formula & symmetry & system & theory & remark & surface energy σ [J/m2] \\
\hline
In$_{3}$GaN$_{4}$(010) slab & Cm, #8 & 3.4 Å slab & PBEsol+D3(BJ) & doubtful: it includes the strain energy of another functional's geometry & 1.5 \\
AuIn$_{4}$(110) slab & Ccce, #68 & 8.5 Å slab & DFT-r2SCAN & - & 0.6 \\
CaMoS$_{2}$Cl(100) slab & I$\bar{4}$m2, #119 & 7.6 Å slab & PET-OMat-S (machine-learned potential) & - & 0.2 \\
MgZnO2 & R-3m & (11-20) surface, 7.4 Å film & rigid-ion Morse (force field) & - & 2.0 \\